MgNbOsAl in F-43m by N12 (remark: without LO-TO splitting) -> top zone-centre optical mode 374 cm⁻¹
Ga6As3P2Sb in Cm by LC-ωPBE -> computed direct gap E_g,dir 5.343 eV, 50th-percentile optical transition energy 8.639 eV
Cs2NiRhS4 in P2/c, uniaxial [010] strain of -3%, laterally clamped by HSE12 -> maximum atom-resolved spin moment 1.376 μB
Cu3SbSe4 in I-42m, uniaxially strained by +1% along [001] by optB88-vdW -> density of states within about 0.2 eV of the Fermi energy 0.311 states/eV per atom